DFT results

| formula | case | functional | remark | result |
|---|---|---|---|---|
| amorphous HfO2 with 6.7 OH per nm² | reaction [C4H10O3Si]H* + HfCl4 → [C4H10O3Si]HfCl3* + HCl at a full inhibitor layer of butyltrihydroxysilane (bound by Si(nBu)(OH)3 + OH* → SiC4H11O3* + H2O; 4.2 per nm²), 1.19 nm² cell, gas at 10 Pa | transition-state theory on HSE06-D3(BJ)//r2SCAN+rVV10 | not checked against measurements; from a constrained structure, not a true saddle; one patch of a glass that a learned potential made; the products lie above the transition state; the reference layer relaxed to a lower form; with estimated vibrations | log10 of the rate constant from the adsorbed state in s⁻¹ at 250 °C 5.9; lg of the reactive collision probability at the surface at 250 °C -5.5 |
| SiO2 (amorphous, dried, strained exposed Si, 1.4 free OH/nm²) | bis(ethylcyclopentadienyl)ruthenium adsorbed on a full inhibitor layer of butanethiol (bound by BuSH → C4H9S* + H*; 0.7 per nm²), surface cell area 1.45 nm² | transition-state theory on rev-vdW-DF2//r2SCAN+rVV10 | not checked against measurements; one patch of a glass that a learned potential made; the slab has a lower form; with estimated vibrations | activation energy of non-dissociative desorption at 250 °C (Arrhenius) 0.71 eV; log10[k_des,mol (s⁻¹)] at 150 °C 9.8; log10[k_des,mol (s⁻¹)] at 250 °C 11.4; log10[k_des,mol (s⁻¹)] at 350 °C 12.5 |